Simulation summary

formula  symmetry  case  method  remark  hole mass (harmonic mean over directions) [m_e]
KLaZr2O6  P4/mmm  at 10 GPa  DFT (PBEsol)  doubtful  1.311
ordered LaCl1.5Br1.5  Pm  -  DFT (PBE)  doubtful  1.078
ZrSSe  C2/m  same cell size and shape as SnSSe  rev-vdW-DF2  -  0.421
Cs5NaSe3  P-62m  -  DFT (PBE)  doubtful  0.921